Computed values

PdTe5 (C2/m, monoclinic), -2% biaxial strain in the (001) plane | DFT (r2SCAN) | a-axis length: 7.813 Å | unit-cell edge length b: 4.022 Å | lattice parameter c: 11.16 Å | calculated density: 7.059 g/cc | ⟨dNN⟩: 2.817 Å | shortest Te nearest-neighbour distance: 2.679 Å
Ag2CoSiTe4 (I-42m, tetragonal) | DFT (r2SCAN) | a-axis length: 6.034 Å | lattice parameter c: 12.85 Å | calculated density: 5.772 g/cc | ⟨dNN⟩: 2.616 Å | shortest Si nearest-neighbour distance: 2.558 Å | distance from Si to its farthest first-shell neighbor: 2.558 Å
C6H4ClNO2 (P1) | PBEsol+D3(BJ) | calculated minimum direct band gap: 3.216 eV
Cr3Si-type Mo3Pt | DFT (r2SCAN) | D(E) averaged from about 0.2 eV below to about 0.2 eV above EF: 1.027 states/eV per atom
Ti4AlC2Se (P-6m2) | DFT (r2SCAN) | ΔEf: -1.01 eV per atom
Ca2GeSe4 (Cmmm, orthorhombic), on the lattice of Ca2SnSe4 | hybrid DFT (HSE06) | calculated minimum direct band gap: 0.551 eV | median optical transition energy E_med: 5.187 eV
Ba2Sc3GaO8 (P3) | MACE-MPA-0+D3(BJ) (machine-learned potential) | minimum optical phonon frequency ω_min at the Γ point (imaginary modes negative): -96.76 cm^-1
A-type Tb2O3, +2% biaxial strain in the (0001) plane | SevenNet-0 (machine-learned potential) | E_strain: 8.582 meV per atom | avg. in-plane stress (+ = tension): 4.769 GPa
ZrTaRu2 (P4/mmm), -1.2% uniaxial strain along [100] | SCAN+rVV10 | D(E) averaged from about 0.2 eV below to about 0.2 eV above EF: 0.758 states/eV per atom | mean carrier speed at the Fermi energy: 3.842 10⁵ m/s | E_strain: 2.444 meV per atom | uniaxial tensile stress (negative in compression): -3.702 GPa
ordered ZnS0.25Te0.75 (R3m, rhombohedral) | MACE-MPA-0 (machine-learned potential) | modulus of rigidity (Hill average): 20.43 GPa | polycrystalline Young's modulus (Hill): 53.40 GPa | c11: 76.81 GPa | c12: 33.28 GPa | c13: 25.51 GPa | c33: 92.81 GPa
Ga2AlAs3 (Cmc21, orthorhombic) | DFT (PBEsol) | calculated bandgap: 0.81 eV
Zr5NbC5 (C2/m), +0.75% uniaxial strain along [001] | HSEsol | average volume per atom: 13.5 A^3/atom
Ti2RuNiBi2 (I-42d) | optB88-vdW | average volume per atom: 20.0 A^3/atom
MnRh4Au (P-1, triclinic) | DFT (PBEsol) | ΔEf: 0.03 eV per atom
C12H8AgN5S3 (C2, monoclinic) | r2SCAN+D3(BJ) | average volume per atom: 12.6 A^3/atom
Sc6GeTe3Se2 (C2/m, monoclinic) | DFT (PBEsol) | minimum optical phonon frequency ω_min at the Γ point (imaginary modes negative): 73.67 cm^-1